Computed values

According to r2SCAN+D3(BJ), a C_N center (site 2 of 7) in YSc₅AlN₇ [Cm, no. 8] (1 out of 14) has a net spin moment of the cell of 1 μB and a largest spin moment on one atom of 0.464 μB.